{"formula": "BaAg2GeTe4", "sg": "I222", "xc": "r2SCAN+rVV10", "bulk modulus K [GPa]": 30}